Sc6As2PTe3 [C2/m] | DFT (r2SCAN) | N_3d(EF) of Sc in states/(eV·Sc atom) 0.72 | N_4s(EF) of As in states/(eV·As atom) 0.004 | N_4p(EF) of As in states/(eV·As atom) 0.051 | N_3p(EF) of P in states/(eV·P atom) 0.034 | N_5s(EF) of Te in states/(eV·Te atom) 0.003 | N_5p(EF) of Te in states/(eV·Te atom) 0.071
tetragonal Bi2CuLa [P4/nmm] | r²SCAN+rVV10 | N_5d(EF) of La in states/(eV·La atom) 0.21 | N_4f(EF) of La in states/(eV·La atom) 0.11 | N_3d(EF) of Cu in states/(eV·Cu atom) 0.071 | N_6s(EF) of Bi in states/(eV·Bi atom) 0.021 | N_6p(EF) of Bi in states/(eV·Bi atom) 0.38
La2Ag2GeSi [P-6m2] | DFT (r2SCAN) | N_5d(EF) of La in states/(eV·La atom) 0.25 | N_4f(EF) of La in states/(eV·La atom) 0.019 | N_4d(EF) of Ag in states/(eV·Ag atom) 0.029 | N_4s(EF) of Ge in states/(eV·Ge atom) 0.003 | N_4p(EF) of Ge in states/(eV·Ge atom) 0.066 | N_3p(EF) of Si in states/(eV·Si atom) 0.063
tetragonal ordered BaAu2Sn1.5Ge0.5 [P-4m2] | DFT (r2SCAN) | N_5d(EF) of Ba in states/(eV·Ba atom) 0.46 | N_5d(EF) of Au in states/(eV·Au atom) 0.11 | N_5s(EF) of Sn in states/(eV·Sn atom) 0.047 | N_5p(EF) of Sn in states/(eV·Sn atom) 0.56 | N_4s(EF) of Ge in states/(eV·Ge atom) 0.077 | N_4p(EF) of Ge in states/(eV·Ge atom) 0.44
trigonal Mg2KCs3F9 [P-3m1] | DFT (r2SCAN) | N_2p(EF) of F in states/(eV·F atom) 1.26
orthorhombic Am2PN4 [Pnma] | DFT (r2SCAN) | N_6d(EF) of Am in states/(eV·Am atom) 0.089 | N_5f(EF) of Am in states/(eV·Am atom) 1.38 | N_3p(EF) of P in states/(eV·P atom) 0.024 | N_2p(EF) of N in states/(eV·N atom) 0.19
cubic SnCoFeTa [F-43m] | DFT (r2SCAN) | N_5d(EF) of Ta in states/(eV·Ta atom) 0.30 | N_3d(EF) of Fe in states/(eV·Fe atom) 0.28 | N_3d(EF) of Co in states/(eV·Co atom) 0.23 | N_5s(EF) of Sn in states/(eV·Sn atom) 0.004 | N_5p(EF) of Sn in states/(eV·Sn atom) 0.078
hexagonal Be5Zr [P6/mmm] | DFT (r2SCAN) | N_4d(EF) of Zr in states/(eV·Zr atom) 0.94